Calculated properties

- YPdAs2 (P4/nmm), (101) surface, 11.1 Å film: BLYP D(E) averaged from about 0.2 eV below to about 0.2 eV above E_F 0.570 states/eV per atom